## amorphous SiO2 with 4.1 OH per nm², reaction [C5H7O2]* + MoF6 → F* + [C5H7O2]MoF5* at a full inhibitor layer of acetylacetone (enol) (bound by Hacac → C5H7O2* + H*; 0.7 per nm²), 1.45 nm² cell, gas at 10 Pa
transition-state theory on HSE06-D3(BJ)//r2SCAN+rVV10 results
remark: not checked against measurements; a product has no bond to the surface, and might desorb; an unconfirmed saddle; one patch of a glass that a learned potential made; other bonds change too; the product can fall back, so it assumes a further step that takes 1 s; the slab has a lower form; with estimated vibrations
log10 of the net rate per site in s⁻¹ at 250 °C, ignoring competing reactions: -4.6
log10 of the net rate per site in s⁻¹ at 400 °C, ignoring competing reactions: -5.9
log10 of the net rate per site in s⁻¹ at 550 °C, ignoring competing reactions: -7.0